DFT results

## BaAu2SnSeS3 [P1]
r2SCAN+rVV10 shifted to the HSE06 gap results
refractive index (589 nm, 51° from c): 2.71
RI at 589 nm (vibration direction 40° from b): 2.91
n(589 nm) at 45° from the a axis: 2.97

## K2UPu2Se6 [C2/m]
r2SCAN+rVV10 results
uranium site moment: 2.04 Bohr magnetons
plutonium site moment: 4.81 Bohr magnetons

## Ba2CuO2F2 [I4/mmm]
r2SCAN+U results
magnitude of C_Q(Cu): 27.2 MHz
highest ν_NQR(Cu): 13.6 MHz
V_zz at the O nucleus: 14.3 ×10²¹ V/m²
EFG asymmetry parameter η at the O site: 0.39
magnitude of C_Q(O): 8.83 MHz
highest ν_NQR(O): 2.57 MHz

## ordered Hf1.5Zr0.5CSb [P3m1]
r2SCAN results
N_5d(E_F) of Hf in states/(eV·Hf atom): 0.50
N_4d(E_F) of Zr in states/(eV·Zr atom): 0.57
N_2p(E_F) of C in states/(eV·C atom): 0.093
N_5s(E_F) of Sb in states/(eV·Sb atom): 0.024
N_5p(E_F) of Sb in states/(eV·Sb atom): 0.56

## Bi2NiO6 [Pnnm]
r2SCAN+U results
2p-projected electron count per O site in the occupied bands: 5.0
centre of gravity of the occupied O 2p states with respect to the top of the valence band: -2.83 eV

## C11H15N5O6 [P21]
r2SCAN+rVV10 results
minimum H–O interatomic distance: 0.98 angstrom
minimum H–N interatomic distance: 1.02 angstrom
minimum C–H interatomic distance: 1.08 angstrom
minimum O–N interatomic distance: 1.23 angstrom
minimum C–N interatomic distance: 1.31 angstrom
minimum C–O interatomic distance: 1.42 angstrom

## MoCr2MnAl2 [P4mm]
r2SCAN results
unscreened Drude plasma energy: 2.43 eV
lowest unscreened intraband plasma energy over electric-field directions: 1.32 eV
lowest-energy plasmon: 19.00 eV
opaque-surface solar absorptance α_sol: 47 %
T_vis of a 10 nm film: 16 %
energy width ΔE of the hyperbolic window: 0.00 eV

## RaV2F6 [P-31m]
r2SCAN+U results
theoretical bandgap energy: 2.13 eV